Ba3Bi2O7 (I4/mmm); r²SCAN; bulk modulus: 104 GPa
CrGe (Pnma); r²SCAN; bulk modulus: 75 GPa
Cs3Zn4Sb5O18 (C2/m); r²SCAN+rVV10; bulk modulus: 59 GPa
TbPtBi (P6₃mc); r²SCAN; bulk modulus: 85 GPa